DFT results

formula; symmetry; method; result
Hg2PCl2; C2/m; r2SCAN+rVV10; "average Bader volume of Hg 23.5 Å^3; average Bader volume of P 19.1 Å^3; average Bader volume of Cl 25.9 Å^3"
intermetallic YAg2Sn2; P4/nmm; DFT (r2SCAN); "average Bader volume of Y 18.9 Å^3; average Bader volume of Ag 23.0 Å^3; average Bader volume of Sn 26.6 Å^3"
potassium neptunium tin bromide K2NpSnBr8; P2/m; r2SCAN+U; "average Bader volume of K 22.7 Å^3; average Bader volume of Np 19.8 Å^3; average Bader volume of Sn 24.9 Å^3; average Bader volume of Br 44.1 Å^3"
TlPrP2S7; P21/c; r2SCAN+rVV10; "average Bader volume of Tl 31.0 Å^3; average Bader volume of Pr 19.5 Å^3; average Bader volume of P 10.0 Å^3; average Bader volume of S 28.3 Å^3"
Ba3Po2Se; P-3m1; r2SCAN+rVV10; "average Bader volume of Ba 29.9 Å^3; average Bader volume of Po 58.6 Å^3; average Bader volume of Se 46.2 Å^3"
cesium lithium calcium bromide Cs2LiCaBr5; Cmc2_1; r2SCAN+rVV10; "average Bader volume of Cs 38.3 Å^3; average Bader volume of Li 4.0 Å^3; average Bader volume of Ca 14.0 Å^3; average Bader volume of Br 44.2 Å^3"
CaRh6Zn5; Immm; DFT (r2SCAN); "average Bader volume of Ca 10.5 Å^3; average Bader volume of Rh 17.3 Å^3; average Bader volume of Zn 11.2 Å^3"
lanthanum cerium silicide LaCeSi; I4/mmm; DFT (r2SCAN); "average Bader volume of La 26.2 Å^3; average Bader volume of Ce 24.4 Å^3; average Bader volume of Si 32.3 Å^3"
barium magnesium gallium germanide BaMgGaGe2; I-4m2; DFT (r2SCAN); "average Bader volume of Ba 27.1 Å^3; average Bader volume of Mg 6.9 Å^3; average Bader volume of Ga 22.9 Å^3; average Bader volume of Ge 31.3 Å^3"
brown phase BaNd2CuO5; -; r2SCAN+U; "average Bader volume of Ba 23.1 Å^3; average Bader volume of Nd 15.5 Å^3; average Bader volume of Cu 11.6 Å^3; average Bader volume of O 13.2 Å^3"
intermetallic Mg2RhIr2Zn5; P4/mbm; DFT (r2SCAN); "average Bader volume of Mg 6.0 Å^3; average Bader volume of Rh 19.9 Å^3; average Bader volume of Ir 25.2 Å^3; average Bader volume of Zn 14.4 Å^3"
titanium platinum aluminum antimonide Ti2Pt2AlSb; I-42d; DFT (r2SCAN); "average Bader volume of Ti 10.8 Å^3; average Bader volume of Pt 30.0 Å^3; average Bader volume of Al 7.7 Å^3; average Bader volume of Sb 23.6 Å^3"
intermetallic HfFe4Cu; F-43m; DFT (r2SCAN); "average Bader volume of Hf 13.6 Å^3; average Bader volume of Fe 13.1 Å^3; average Bader volume of Cu 14.2 Å^3"
V(SO4)2; C2/m; r2SCAN+U+rVV10; "average Bader volume of V 7.4 Å^3; average Bader volume of S 3.6 Å^3; average Bader volume of O 15.1 Å^3"
nickel zirconium nitride NiZr6N3; P2_1/m; DFT (r2SCAN); "average Bader volume of Ni 22.6 Å^3; average Bader volume of Zr 15.8 Å^3; average Bader volume of N 12.4 Å^3"
Re2O3Cl7; P21/c; r2SCAN+rVV10; "average Bader volume of Re 11.2 Å^3; average Bader volume of O 15.4 Å^3; average Bader volume of Cl 27.9 Å^3"
intermetallic LaNiGa; C2/m; DFT (r2SCAN); "average Bader volume of La 23.1 Å^3; average Bader volume of Ni 16.8 Å^3; average Bader volume of Ga 21.8 Å^3"
strontium cobalt arsenide SrCo2As2; I4/mmm; DFT (r2SCAN); "average Bader volume of Sr 18.6 Å^3; average Bader volume of Co 13.1 Å^3; average Bader volume of As 23.2 Å^3"
molybdenum cobalt phosphide MoCoP; Pnma; DFT (r2SCAN); "average Bader volume of Mo 12.9 Å^3; average Bader volume of Co 9.9 Å^3; average Bader volume of P 13.0 Å^3"
BaPd2In; P63/mmc; DFT (r2SCAN); "average Bader volume of Ba 29.5 Å^3; average Bader volume of Pd 25.0 Å^3; average Bader volume of In 24.7 Å^3"
intermetallic Ca5Rh2Ag2; Cmce; DFT (r2SCAN); "average Bader volume of Ca 15.3 Å^3; average Bader volume of Rh 35.7 Å^3; average Bader volume of Ag 40.5 Å^3"
AgSe6Br2; P-1; r2SCAN+rVV10; "average Bader volume of Ag 18.5 Å^3; average Bader volume of Se 26.1 Å^3; average Bader volume of Br 32.4 Å^3"
strontium rhodium boride Sr3Rh7B2; R-3m; DFT (r2SCAN); "average Bader volume of Sr 16.7 Å^3; average Bader volume of Rh 19.1 Å^3; average Bader volume of B 7.3 Å^3"
intermetallic Ti4ZnSn; C2/m; DFT (r2SCAN); "average Bader volume of Ti 14.4 Å^3; average Bader volume of Zn 19.3 Å^3; average Bader volume of Sn 26.4 Å^3"